DFT results

Within r²SCAN ΔSCF, an O atom (neighbours In at 2.08 Å (which has 5 O), In at 2.17 Å (5 O), In at 2.20 Å (6 O), In at 2.43 Å (6 O); 2.42 Å from the defect) at interstitial H (charge -1; as H on metal; nearest metals In at 1.8 Å, In at 1.9 Å, Ga at 2.8 Å, Ga at 3.0 Å and Ga at 3.7 Å) in amorphous indium gallium oxide with an atomic In:Ga ratio of 3:1 (remark: not checked against measurements; a learned potential made the glass; usually not the lowest form at this charge; without the cell's charged background, about 0.2 eV higher per unit of positive charge) is found to have a core-electron binding energy shift ΔCEBE of O 1s from the O mean in the defect-free film of -0.56 eV.
The F-vacancy pair (F_O–Vac_O) in HfZrO₄ in Pc (polar orthorhombic host with alternating hafnium and zirconium (001) planes, -3 charge state, on two oxygen sites, one with 2 Hf neighbors at 2.04–2.13 Å and 1 Zr at 2.17 Å, one with 2 Zr at 2.04–2.16 Å and 1 Hf at 2.13 Å) was studied in r2SCAN meta-GGA (remark: such values missed their lab check, which had only other elements), where its initial-state Zr 3d core-level binding energy shift relative to the pristine crystal for an atom 1.1 Å from the defect center equals -2.14 eV, its initial-state Hf 4f core-level binding energy shift relative to the pristine crystal for an atom 2.4 Å from the defect center equals -0.71 eV, its initial-state Zr 3d core-level binding energy shift relative to the pristine crystal for an atom 2.8 Å from the defect center equals -1.68 eV, its initial-state Zr 3d core-level binding energy shift relative to the pristine crystal for an atom 2.9 Å from the defect center equals -0.19 eV, its initial-state Hf 4f core-level binding energy shift relative to the pristine crystal for an atom 3.4 Å from the defect center equals -0.07 eV and its initial-state Hf 4f core-level binding energy shift relative to the pristine crystal for an atom 3.5 Å from the defect center equals -1.31 eV.
The etch step COF2(g) → COF (on 1 O and 1 Zn) + F (on 2 Zn) (COF2 breaking its C-F bond) on clean (101̄0) face of ZnO in the wurtzite structure (supercell cross-section 1.34 nm²) was studied in HSE06-D3(BJ)//r²SCAN+rVV10 (remark: the saddle covers only a later part of the step), where its calculated band gap of the thin slab at the transition state, including surface states equals 2.55 eV.
A C atom (bonded to 3 H and C; one of 2 alike) of intact adsorbed acetylacetone (enol) on (111) surface of iridium with 25% of its fcc hollows occupied by oxygen in a 2×2 superstructure (adsorbed at an areal density of 0.98/nm²) was studied in RPBE ΔSCF on r²SCAN+rVV10 geometries (remark: its lab check passed, but had no case like this; a bond of the surface opens), where its carbon 1s electron binding energy below the Fermi level after calibration against a single experimental peak equals 284.25 eV.
EtOH adsorbed on amorphous SiO2 with 4.1 Si-CH3 per nm² (molecularly adsorbed at 0.69 per nm²) was studied in RPBE-D3//r²SCAN+rVV10 (remark: not checked against measurements; one small patch, and a learned potential made the glass), where its electronic adsorption energy ΔE_ads, exothermic negative equals -0.47 eV.
SiMeCl3 adsorbed on amorphous HfO2 with 6.7 OH per nm² (molecularly adsorbed at 0.84 per nm²) was studied in RPBE-D3//r²SCAN+rVV10 (remark: not checked against measurements; one small patch, and a learned potential made the glass; at best metastable, as a reacted form is lower in r2SCAN+rVV10; a bond of the surface opens), where its electronic adsorption energy ΔE_ads, exothermic negative equals -0.80 eV.
rutile-structured TiO₂ (pseudomorphic (001) layer, equibiaxial strain -1%, crystal symmetry P42/mnm) was studied in DFT (PBEsol) (remark: not checked against measurements), where its calculated band-gap energy equals 1.9 eV.
Within HSE06 hybrid DFT, interstitial O in amorphous In-Ga-Zn oxide (In:Ga:Zn = 3:1:1) (at a site where it rests at charge 0 as a peroxide ion, with O bonded to Ga at 1.89 Å, In at 2.23 Å, and O bonded to Zn at 2.03 Å, In at 2.24 Å, Fermi level at the conduction band minimum, against ½O2) (remark: a learned potential made the glass; not checked against measurements, and a related check on crystals missed; one site in one model) is found to have a charged-state formation energy (q = 0) of 0.55 eV and a charged-state formation energy (q = -2) of -0.37 eV.
Within PBEsol on r²SCAN+rVV10 geometries, a short-circuited Ru(0001)/ZrO₂(111)/Ru(0001) capacitor with a polar Pca2_1 film (6 cation layers thick, hcp Ru strained to match the film, abrupt interfaces, single domain, polarization relative to cubic fluorite) (remark: the same calculation in HSE06 missed its lab check) is found to have an electron Schottky barrier height with polarization pointing away from the interface of 1.38 eV, an electron injection barrier at the electrode to which the polarization points of 1.58 eV, a hole injection barrier at the electrode from which the polarization points away of 2.43 eV and a hole Schottky barrier height with polarization pointing toward the interface of 2.23 eV.
Zr-site Mg in Al₃Zr in I4/mmm (ZrAl3 prototype, tI16) was studied in DFT (PBEsol) (remark: not checked against measurements), where its formation energy relative to the most stable Mg site in the extreme Al-rich limit, where a native defect has zero formation energy equals 0.00 eV, its formation energy relative to the most stable Mg site in the extreme Zr-rich limit, where a native defect has zero formation energy equals 2.46 eV and its relative formation energy of Mg (most stable site = 0) at chemical potentials midway between the two limits equals 0.72 eV.
Within HSE06 on r²SCAN+rVV10 geometries, polar orthorhombic (Pca21) ZrO2 with Sn on 3.12% of the cation sites (stress-free, one quasi-random Zr31SnO64 cell, uniform polarization reversal with the polar and spacer layers swapping roles) (remark: not checked against measurements; the band's highest image may be no saddle; may be too low, as this method's own top may lie elsewhere; another path to the same state is lower) is found to have a ferroelectric switching barrier of 29.7 meV per formula unit.
Within r²SCAN on rescaled PBEsol geometries, a free-standing wire, 1.31 nm across and running along [110], of CoAl in Pm3̄m (Al₂₄Co₂₄ per period, 48 atoms in total) is found to have a highest atom-resolved magnetic moment of 1.68 μ_B, a minimum local magnetic moment (negative if antiparallel to the largest) of -0.89 μ_B and a net total of the atom-resolved magnetic moments (48-atom cell) of 10.13 μ_B.
the gas-phase reaction W(CO)5(N2) → W(CO)4(N2) + CO was studied in CCSD(T)//PBE0-D3(BJ), where its reaction enthalpy for bond cleavage at 298 K equals 178.4 kJ mol⁻¹.
Within ωB97M-V//ωB97X-D3(BJ), the gas-phase dissociation ZrCl4(PMe3)⁺ → ZrCl4 + PMe3⁺ (remark: not checked against measurements) is found to have a 0 K dissociation energy of 0.36 eV.
the reaction SiH₂Br₂(g) → SiH₂Br(g) + Br(g) was studied in CCSD(T)//ωB97X-D3(BJ) (remark: not checked against measurements), where its BDE(0 K) equals 3.90 eV.
Within rev-vdW-DF2, CpH adsorbed on Al-terminated θ-CuAl2(001) (remark: this method missed its lab check) is found to have an adsorbate binding energy (negative = attractive) of -1.52 eV and a formation energy w.r.t. CH₄(g) + H₂(g) of 4.48 eV.